Calculated properties

- SiTe2 in Fdd2, (131) surface: r²SCAN+rVV10 (remark: perhaps lowered by a distortion) surface energy 0.36 J/m²
- triclinic AgWO<sub>4</sub> in P-1: r²SCAN+U bulk modulus 98 GPa
- rhombohedral Ni<sub>3</sub>Cu<sub>2</sub>Al<sub>5</sub> in R-3m: r2SCAN net magnetic moment 0.00 μB per atom
- trigonal Ti<sub>8</sub>Tl<sub>3</sub>N<sub>4</sub> in P-3: a learned potential, on a structure that the potential relaxed and DFT didn't volume by a learned potential, on a structure that it relaxed and DFT didn't 14.96 Å³ per atom, formation energy by a learned potential, on a structure that it relaxed and DFT didn't -0.978 eV per atom, energy above rivals by a learned potential, on a structure that it relaxed and DFT didn't 124 meV per atom
- orthorhombic Sn<sub>5</sub>GeO<sub>12</sub> in Pmmm: r²SCAN+rVV10 mass that the first step gives off as O2 3.7 %
- tetragonal TiW<sub>2</sub>Au in P4/nmm: r2SCAN volume 16.4 Å³ per atom
- In4Se5S in I-4m2, interstitial Cu: r2SCAN (remark: may include the filling of a band) binding energy of one added Cu atom -0.17 eV
- monoclinic HgInGaSe<sub>2</sub>S<sub>2</sub> in C2: r2SCAN net magnetic moment 0.00 μB per atom
- tetragonal YCuTh<sub>2</sub>O<sub>5</sub>Se in P4/nmm: r2SCAN formation energy -3.39 eV per atom
- orthorhombic Lu<sub>2</sub>SnO in Cmcm: HSEsol formation energy -2.00 eV per atom
- monoclinic Sn<sub>2</sub>GeO<sub>6</sub> in P2<sub>1</sub>/c: the study of doping limits (r²SCAN, against HSE06's band edges) p-type doping limit above the valence-band top 1.05 eV, n-type doping limit below the conduction-band bottom -1.90 eV
- orthorhombic Ca<sub>3</sub>AsN in Pnma: r²SCAN+rVV10 formation energy -1.33 eV per atom
- tetragonal CsSrSb in P4/nmm: the study of doping limits (r²SCAN+rVV10, against HSE06's band edges) p-type doping limit above the valence-band top 0.62 eV, n-type doping limit below the conduction-band bottom -0.51 eV
- BiSbF7 in P1: HSE06 volume 17.9 Å³ per atom
- triclinic Ni<sub>37</sub>Ir<sub>2</sub>O<sub>40</sub> in P-1: r²SCAN+U bulk modulus 207 GPa
- cubic Mg<sub>3</sub>IrO<sub>6</sub> in Ia-3, ion: O, by: vacancy, directions: 1: r²SCAN (on a learned potential's structures, which DFT didn't relax again where its forces were small, with any size correction from that potential's own relaxations) (remark: here with no correction for the supercell's size) migration barrier for O by vacancies along the easiest path 1.31 eV